{"formula": "Zr2VFe3", "sg": "R-3m", "case": "spins parallel", "xc": "PBEsol+SOC", "total magnetic moment per atom [μB/atom]": 0.28}
{"formula": "RuCo", "sg": "Pmma", "case": "on the lattice of RuIr", "xc": "GGA-PBEsol", "total magnetic moment per atom [μB/atom]": 0.64}